DFT results

tetragonal Ga2Ag6Ca [P4/mmm, tetragonal] by HSE06 hybrid DFT → calculated band gap 0.00 eV
monoclinic Co3FeSi2 [C2/m, monoclinic], pressurized to 10 GPa by DFT (PBEsol) → near-Fermi-level density of states (DOS, window half-width ≈ 0.2 eV) 0.837 states/eV per atom, degree of spin polarisation around EF -40.02 %, largest atomic spin magnetic moment 2.259 Bohr magnetons
triclinic C3H5NSe2 [P-1, triclinic], with the lattice vectors of C3H5NS2 by r²SCAN+D3(BJ) → mh* (harmonic average over directions) 0.860 m0
monoclinic NbRb2Br6 [C2/m, monoclinic] by MS-B86bl → near-Fermi-level density of states (DOS, window half-width ≈ 0.2 eV) 1.146 states/eV per atom
alpha-molybdenum monoboride by PBEsol+DMFT → maximum long-time d-shell magnetic moment in the paramagnetic phase 0.052 Bohr magnetons, max. instantaneous d moment 1.716 Bohr magnetons, mass enhancement factor 1.082
rhombohedral ordered Ba3Mo0.5W0.5O6 [R-3, rhombohedral], under biaxial strain of -1% in the (10-10) plane by DFT (PBEsol) (remark: doubtful) → mh* (harmonic average over directions) 3.673 m0
TaHg5 [P4/mmm], on the lattice of TaAu5 by r2SCAN meta-GGA → near-Fermi-level density of states (DOS, window half-width ≈ 0.2 eV) 0.487 states/eV per atom
orthorhombic MnCa2O3 [Immm, orthorhombic], uniaxial strain ∥ [010]: +2.4% by DFT (PBEsol) → volume per atom 12.6 A^3/atom